When Co2Sn2Ge (P6/mmm) (no spin) is calculated with r2SCAN, the formation energy is 0.02 eV/atom.

We ran r2SCAN on ScGaHfO5 (I4/mmm) and found that its formation energy is -3.10 eV/atom.

When Au2ZrTiO5 (P-1) is calculated with r2SCAN+U, the formation energy is -2.33 eV/atom.

When BaNd2CuO5 (P4/mbm) is calculated with r2SCAN, the formation energy is -2.86 eV/atom.

We ran r2SCAN+rVV10 on monoclinic CdCo2NbP3 (Pm) and found that its formation energy is -0.36 eV/atom.

In the lab, CoO (cubic, Fm-3m) shows a formation enthalpy of -239.3 kJ/mol (298 K). When zinc-blende CoO (F-43m) is calculated with r2SCAN+U, the formation energy is -1.23 eV/atom.

When rhombohedral MgSi3S2 (R-3m) is calculated with r2SCAN, the formation energy is -0.74 eV/atom.

As measured, NaBO2 (trigonal, R-3c) has a formation enthalpy of -976 kJ/mol (298 K). When tetragonal sodium metaborate (I-42d) is calculated with r2SCANh, the formation energy is -2.38 eV/atom.

We ran r2SCAN+U on monoclinic TiAgO2 (C2/m) and found that its formation energy is -2.43 eV/atom.

When orthorhombic RhBa2O5 (Pnma) is calculated with r2SCAN, the formation energy is -1.94 eV/atom.

When orthorhombic MgSi2O5 (Pmmn) is calculated with HSE06, the formation energy is -2.65 eV/atom.

When orthorhombic CoCuBa2N2 (Fmmm) is calculated with r2SCAN, the formation energy is -0.49 eV/atom.

We ran r2SCAN+rVV10 on orthorhombic RuCr2S5 (Pmn2_1) and found that its formation energy is -0.86 eV/atom.

When orthorhombic FeHfSrBaPN2H (Pmmn) is calculated with r2SCAN, the formation energy is -1.06 eV/atom.

We ran r2SCAN on hexagonal In3YO3 (P6/mmm) and found that its formation energy is -1.86 eV/atom.

When tetragonal AlInBaSi (I4_1) is calculated with r2SCAN, the formation energy is -0.39 eV/atom.

When cubic dicalcium stannide is calculated with r2SCAN, the formation energy is -0.76 eV/atom.

We ran r2SCAN+rVV10 on triclinic NbAsS5 (P-1) and found that its formation energy is -0.56 eV/atom.

When orthorhombic AlFe4La2Si3 (Amm2) is calculated with r2SCAN, the formation energy is -0.38 eV/atom.

We ran r2SCAN on cryolite-type sodium hexafluoronickelate(III) and found that its formation energy is -2.63 eV/atom.

We ran r2SCAN+U on cubic Cu6YO8 (Fm-3m) and found that its formation energy is -1.26 eV/atom.

When Sn2Sb3 (R-3m) is calculated with r2SCAN+rVV10, the formation energy is 0.03 eV/atom.

We ran r2SCAN on Ca2Cu2Te3 (C2/m) and found that its formation energy is -1.11 eV/atom.

We ran r2SCAN+rVV10 on monoclinic CoGeS4 (P2/m) and found that its formation energy is -0.33 eV/atom.

We ran r2SCAN+rVV10 on trigonal Mo3SnSiN5 (P-3) and found that its formation energy is -0.72 eV/atom.

When monoclinic WSnO5 (P2_1/c) is calculated with r2SCAN+rVV10, the formation energy is -2.11 eV/atom.

We ran r2SCAN on cubic ZnCu11Ti4 (Pm-3m) and found that its formation energy is -0.10 eV/atom.

We ran r2SCAN on rhombohedral MoMn3O6 (R-3) and found that its formation energy is -2.02 eV/atom.

We ran r2SCAN on Ge2MoN4 (P63) and found that its formation energy is 0.03 eV/atom.

When trigonal Sb4Si2Te3 (P-3m1) is calculated with r2SCAN+D4, the formation energy is 0.01 eV/atom.

We ran r2SCAN on tetragonal Ag2Pd5Hf13 (P4/mmm) and found that its formation energy is -0.38 eV/atom.

When Zr2TaBC2 (Cmcm) is calculated with r2SCAN, the formation energy is -0.91 eV/atom.